| compound | symmetry | case | method | result |
|---|---|---|---|---|
| MoIr5 | Cmmm | at 16 GPa | PET-OMat-S (machine-learned potential) | lowest optical phonon frequency at Γ (imaginary shown as negative) 120.0 cm-1 |
| ordered Si0.5Ge0.5 | Amm2 | - | hybrid DFT (HSE06) | lowest optical phonon frequency at Γ (imaginary shown as negative) 75.65 cm-1 |
| ordered Cd0.5Hg0.5S | P-4m2 | at 8 GPa | optB88-vdW | lowest optical phonon frequency at Γ (imaginary shown as negative) -26.33 cm-1 |
| Nb2Ru2CN3 | P2/m | - | DFT-PBEsol | lowest optical phonon frequency at Γ (imaginary shown as negative) -127.6 cm-1 |
| Mg2Pd3Zn | P4/mmm | - | hybrid DFT (HSE06) | lowest optical phonon frequency at Γ (imaginary shown as negative) 80.63 cm-1 |
| Be2Zn3S4Se | I-4m2 | - | DFT (r2SCAN) | lowest optical phonon frequency at Γ (imaginary shown as negative) 73.98 cm-1; orientationally averaged electronic relative permittivity εr,∞ 5.371; orientationally averaged refractive index in the long-wavelength limit 2.318; double refraction (ne − no) 0.017 |
| ordered Na0.5Li0.5TaS2 | P-3m1 | - | DFT-PBEsol | lowest optical phonon frequency at Γ (imaginary shown as negative) 45.46 cm-1; orientationally averaged electronic relative permittivity εr,∞ 11.06; orientationally averaged refractive index in the long-wavelength limit 3.325 |
| VRuIrPt | Pmmm | - | vdW-DF2 | lowest optical phonon frequency at Γ (imaginary shown as negative) -68.63 cm-1 |